DFT results

| Crystal | System | Method | Result |
|---|---|---|---|
| Al(dmap)Cl adsorbed on Al-terminated NiAl(100) | dmap: 1-dimethylamino-2-propoxide | rev-vdW-DF2 | shortest adsorbate-surface Al-Al bond length 2.58 angstrom; nearest-neighbour O_ads–Al_surf distance 1.88 angstrom; nearest-neighbour Cl_ads–Al_surf distance 2.37 angstrom; largest C-C bond length inside the adsorbate 1.53 angstrom; Al–O bond length in the adsorbate 1.90 angstrom; C–O bond length in the adsorbate 1.44 angstrom |
| Al(N(CH3)3) adsorbed on Al-terminated D023-ZrAl3(110) | - | rev-vdW-DF2 | shortest adsorbate-surface Al-Al bond length 2.54 angstrom; Al–N bond length in the adsorbate 2.13 angstrom; C–N bond length in the adsorbate 1.48 angstrom |